## La₅Ni₆ intermetallic [Cmmm]
r²SCAN results
average Bader volume per La atom: 23.8 Å³
average Bader volume per Ni atom: 20.0 Å³

## Sc₆InGa₅ intermetallic [Immm]
r²SCAN results
remark: metallic, and in good metals electrons carry most of the heat
Pugh ratio (K/G): 2.54
compressional wave velocity: 4.84 km s⁻¹
transverse elastic wave velocity vt: 2.46 km s⁻¹
average sound speed v_avg: 2.76 km s⁻¹
Debye temperature (ΘD): 306 K
minimum lattice thermal conductivity: 0.76 W/m-K